InGaAlAs3 (P3m1), (11-20) surface, 10.3 Å film | PBEsol+D3(BJ) | calculated E<sub>g</sub>: 0.87 eV
cobalt metaborate (CoB<sub>2</sub>O<sub>4</sub>) (No. 15), Sb incorporated on the Co sublattice, 25% Sb | PBEsol+U (remark: not the ground state) | calculated energy gap between occupied and unoccupied states: 0.759 eV
Hg2 Se3 Zn1 (No. 156), (11-20) surface plane, 8.4 Å film | PBEsol+D3(BJ) | ionization potential: 5.49 eV
Mg3 Pb12 S10 Se3 Te2 (No. 8), close pair | DFT (PBEsol) | E(pair) − E(isolated defects): -0.098 eV
Al4 Ge2 La2 Ni1 (No. 139), Sr incorporated on the La sublattice, 1 in 8 | DFT (r2SCAN) | substitutional energy: 0.68 eV
YNi3Cu9 (P-1) | DFT (PBEsol) | density of states N(E) averaged over approximately E<sub>F</sub> ± 0.4 eV: 0.528 states/eV per atom
C2 N4 Sr1 Zn1 (No. 11), neutral C-on-Zn antisite defect, 32-atom cell, from the pure elements | DFT (LDA) (remark: doubtful: it includes the strain energy of another functional's geometry) | formation enthalpy: 2.54 eV
Ge7 S2 Se4 Te1 (No. 8), neutral Te-on-S antisite defect (site 1 of 2), 42-atom cell | HSEsol | calculated largest spacing between adjacent energy levels near the Fermi level: 0.372 eV | calculated energy gap between occupied and unoccupied states: 0.372 eV
Ag2 Cl3 Rb1 (No. 71), (100) surface plane, 8.5 Å film | r²SCAN+D3(BJ) | calculated minimum direct band gap: 2.773 eV
CdHg5S2Se2Te2 (C2) | PET-OMat-S (machine-learned potential) | V/N: 31.3 Å³ per atom
Ni4Cu2Ag2In3Sn (Imm2) | DFT (PBEsol) | density of states N(E) averaged over approximately E<sub>F</sub> ± 0.4 eV: 0.457 states/eV per atom | energy of mixing ΔE<sub>mix</sub> (reference states: Ni<sub>2</sub>CuAgIn<sub>2</sub> and Ni<sub>2</sub>CuAgSn<sub>2</sub>, both in space group Amm2): -11.41 meV atom⁻¹
Mo3 S5 Te1, neutral Mo monovacancy (next to 5 S and 1 Te) in a sheet, 27-atom cell | DFT (LDA) (remark: doubtful) | net spin magnetic moment per cell: 0.002 μ_B
B8 aluminum monophosphide, Se incorporated on the Al sublattice, 1 in 18 | DFT (PBEsol) | density of states N(E) averaged over approximately E<sub>F</sub> ± 0.4 eV: 0.125 states/eV per atom
Ir5 Mg1 W4 (No. 123), (110) surface plane, 5.9 Å film | rev-vdW-DF2 (remark: doubtful: it includes the strain energy of another functional's geometry) | surface formation energy: 3.38 J m-2
ordered Hf<sub>0.5</sub>Ti<sub>0.5</sub>Al<sub>1.875</sub>Ga<sub>0.125</sub> (No. 1), middle pair | hybrid DFT (HSE06) (remark: doubtful: it includes the strain energy of another functional's geometry) | E(pair) − E(isolated defects): 0.004 eV
SrGaN (P4/nmm), (100) surface, 13.2 Å film | hybrid DFT (HSE06) | density of states N(E) averaged over approximately E<sub>F</sub> ± 0.2 eV: 0.110 states/eV per atom
Au3 Cu4 In1 Sn8 (No. 156) | r²SCAN+D3(BJ)-ATM | density of states N(E) averaged over approximately E<sub>F</sub> ± 0.4 eV: 0.379 states/eV per atom
Ge1 Si3 V1 W1 (No. 38) | r²SCAN-L | density of states N(E) averaged over approximately E<sub>F</sub> ± 0.4 eV: 0.329 states/eV per atom
GdPtAl4Ge2 (C2/m) | DFT (PBEsol) | V/N: 19.3 Å³ per atom
VWO4 (I41md) | WC (remark: doubtful: it includes the strain energy of another functional's geometry) | energy of mixing ΔE<sub>mix</sub> (reference states: VO<sub>2</sub> and WO<sub>2</sub>, both in space group P42/mnm): -40.61 meV atom⁻¹
ordered SnSi<sub>2.5</sub>Ge<sub>2.5</sub>C (No. 1), neutral Ge-on-Si antisite defect (site 3 of 5), 28-atom cell | GFN1-xTB (tight binding) | density of states N(E) averaged over approximately E<sub>F</sub> ± 0.4 eV: 0.152 states/eV per atom
Mg1 Pb2 Se3 (No. 164), (10-10) surface plane, 10.8 Å film | DFT (PBEsol) | calculated minimum direct band gap: 0.750 eV
NbGe2 (P3212), Bi substituting for Ge, 1 in 18 | DFT (r2SCAN) | substitutional energy: 1.84 eV
C3 Ge2 S3 Si1 Zn3 (No. 157) | DFT (LDA) | formation enthalpy: -0.10 eV per atom